formula; functional; remark; result
Pm-3m MgPd(100) on I41/amd ScPO4(110); r2SCAN+rVV10; this method failed a lab check: work of separation; ideal work of separation (W_sep) 0.821 J/m^2
Fm-3m CsF(110) on Ia-3 Lu2O3(110); r2SCAN+rVV10; -; "ideal work of separation (W_sep) 0.960 J/m^2; minimum atom–atom distance between film and substrate 2.10 Å; interfacial dipole energy -1.66 eV"